DFT results

- Sb17S27 (P1): r²SCAN+rVV10 K 28.8 GPa
- Mn2NiPt5 (Pbam): r2SCAN electronic density of states N(E_F) with SO coupling 0.54 per eV per atom, cohesive energy with SOC 5.07 eV/atom
- La2Cu(SeO3)4 (P21/c): HSE06 largest absolute integrated magnetization in any Cu atomic sphere 0.74 μB
- Ba4BiAsBr2 (P2/m): r²SCAN+rVV10 electron DOS mass m_de 0.95 m_e, conduction band effective density of states N_c at 300 K 2.3e+19 cm^-3, energy offset of the second conduction band from the first 0.00 eV, effective mass of holes 1.0 m_e, hole DOS effective mass 2.2 m_e, valence band effective density of states N_v at 300 K 8.4e+19 cm^-3
- La4RhPt (C2/c): r2SCAN Rh-site V_zz -15.1 ×10²¹ V/m², Rh-site field-gradient asymmetry parameter 0.57
- YPO4 (Cmcm): r²SCAN shifted to the HSE06 gap static refractive index n(0) 1.73, high-frequency relative permittivity 2.98, index of refraction at 589 nm 1.74, long-wavelength birefringence 0.063, Δn at 589 nm 0.066, V-number 70; vs expt.: YPO4 (I41/amd): refractive index = 1.72; YPO4 (xenotime, I41/amd): size of the birefringence = 0.096
- LaCuSe2 (P2_1/c): r2SCAN band center ε_4p − E_VBM of occupied Se states -2.91 eV
- Sc2MgNbC (P4/mmm): r2SCAN ρλ product along the least favorable axis 28.5 ×10⁻¹⁶ Ω m²
- CaNi2GeSi (I4mm): HSE06 calculated electronic band gap 0.0 eV
- Li4TaNb3O12 (R3): r2SCAN hydrostatic pressure coefficient of the energy gap 8.4 meV/GPa, calculated band-gap deformation potential dE_g/d ln V -1.01 eV, K 120 GPa
- SrCaAuSi3 (Fmmm): r2SCAN ρλ product along the least favorable axis 115 ×10⁻¹⁶ Ω m²
- SrMg2PtIn (I4mm): r2SCAN plasma energy ħω_p 5.58 eV, Fermi-surface rms average of v_F 7.51 ×10⁵ m/s, λ × ρ_0 12.6 ×10⁻¹⁶ Ω m², min. plasma freq. 5.44 eV, largest intraband plasma frequency 5.84 eV, ρλ along the most favorable axis 12.6 ×10⁻¹⁶ Ω m²
- RbCoTiS3 (P21/m): r2SCAN E_above_hull 1 meV atom⁻¹, cohesive energy (E_coh) 4.46 eV/atom, density ρ 3.68 g/cm3
- C12H24CuN10O8 (P-1): r²SCAN+rVV10 conduction-band effective mass 38.00 m_e
- La6IrPt2Br3 (C2/m), 193Ir Mössbauer effect: r²SCAN+rVV10 Ir IS vs. Ir metal 3.85 mm/s
- Cs2LiNpCl6 (Fm-3m): r²SCAN+U number of electrons in occupied 5p states per Cs atom 6.0, band center ε_5p − E_VBM of occupied Cs states -8.09 eV, number of electrons in occupied 6d states per Np atom 1.7, number of electrons in occupied 5f states per Np atom 4.2, band center ε_5f − E_VBM of occupied Np states -0.32 eV, number of electrons in occupied 3p states per Cl atom 5.6